Computed values

At the r²SCAN+rVV10 level, a film of cubic ScRh3(110) on orthorhombic tin sesquisulfide (101) (remark: this method failed a lab check: work of separation) shows a work of separation (WoS) of 2.55 J m-2.

According to r²SCAN+rVV10, a film of cubic ScNi2(100) on orthorhombic magnesium orthosilicate (010) (remark: this method failed a lab check: work of separation) has a work of separation (WoS) of 2.20 J m-2.

At the r²SCAN+rVV10 level, a film of cubic Co2FeAl(110) on orthorhombic phosphorus pentoxide (100) (remark: this method failed a lab check: work of separation) shows a work of separation (WoS) of 0.24 J m-2.

According to r²SCAN+rVV10, a film of orthorhombic calcium hydride (100) on hexagonal cadmium sulfide (11-20) has a work of separation (WoS) of 0.78 J m-2, a shortest nearest-neighbour distance across the interface of 1.84 Å and an interface dipole of -0.82 eV.

At the r²SCAN+rVV10 level, C2/m TaAs2(10-1) on P-6m2 TaN(11-20) shows a work of separation (WoS) of 1.96 J m-2, a shortest nearest-neighbour distance across the interface of 2.03 Å and a contact potential Vc of 0.32 eV.

At the r²SCAN+rVV10 level, a film of orthorhombic palladium monosilicide (101) on rhombohedral PtTe(0001) shows a work of separation (WoS) of 1.14 J m-2, a shortest nearest-neighbour distance across the interface of 2.70 Å and a contact potential Vc of 0.05 eV.

At the r²SCAN+rVV10 level, a film of tetragonal magnesium fluoride (110) on hexagonal aluminum nitride (10-10) shows a work of separation (WoS) of 1.59 J m-2, a shortest nearest-neighbour distance across the interface of 1.79 Å and an interface dipole of 0.25 eV.

At the r²SCAN+rVV10 level, CuAu(101) on BaF2(110) (fluorite structure) (remark: this method failed a lab check: a work of adhesion's change between two substrates) shows an interfacial cleavage energy of 0.41 J m-2, a Wad (capped at 2γ_metal) of 0.41 J m-2 and a θc of 135 °.

At the r²SCAN+rVV10 level, a film of cubic titanium nitride (100) on cubic ruthenium ditelluride (100) (remark: this method failed a lab check: work of separation) shows a work of separation (WoS) of 0.77 J m-2.

At the r²SCAN+rVV10 level, AgMg(110) on Mo-ended Mo2B(001) (CuAl2 structure) shows an interfacial cleavage energy of 2.98 J m-2, a Wad (capped at 2γ_metal) of 2.18 J m-2, a θc of 0 ° and an interface spacing of 2.33 Å.

At the r²SCAN+rVV10 level, a film of cubic yttrium monoselenide (100) on rhombohedral RbSmSe2(10-11) (remark: this method failed a lab check: work of separation) shows a work of separation (WoS) of 0.46 J m-2.

At the r²SCAN+rVV10 level, a film of tetragonal InGaAs2(112) [zincblende (110)] on tetragonal cadmium tin arsenide (110), coincidence cell 3 shows an interfacial separation energy per unit area of 1.39 J m-2, a smallest atom-to-atom distance between the two slabs of 2.45 Å and an interface dipole of 0.01 eV.